{"formula": "Zn2Sc3", "sg": "P4/mmm, no. 123", "xc": "r²SCAN", "unscreened plasma frequency [eV]": 3.38, "square root of the mean-square Fermi velocity [×10⁵ m/s]": 3.34, "λ × ρ0 [×10⁻¹⁶ Ω m²]": 16.4, "minimum plasma frequency [eV]": 2.28, "maximum plasma frequency [eV]": 3.81, "ρ × λ (best axis) [×10⁻¹⁶ Ω m²]": 13.2}
{"formula": "ZnNiY4", "sg": "F-43m, no. 216", "xc": "r²SCAN", "unscreened plasma frequency [eV]": 1.71, "square root of the mean-square Fermi velocity [×10⁵ m/s]": 1.77, "λ × ρ0 [×10⁻¹⁶ Ω m²]": 34.0}